Computed values

* Bi₄Pd₄Zr₃ (space group No. 6): r2SCAN ωp 1.91 eV, RMS Fermi velocity 3.22 ×10⁵ m/s, electrical resistivity times electron MFP 45.6 ×10⁻¹⁶ Ω m², smallest principal plasma frequency 1.22 eV, largest principal plasma frequency 2.32 eV, figure of merit ρλ along the optimal transport axis 32.1 ×10⁻¹⁶ Ω m²
* C₄H₁₁NO₆P₂ (space group No. 2): r2SCAN+rVV10 O 2p orbital occupancy per atom 5.0, oxygen 2p band centre (filled states only, valence band top at zero) -2.84 eV, N 2p orbital occupancy per atom 3.6, nitrogen 2p band centre (filled states only, valence band top at zero) -6.34 eV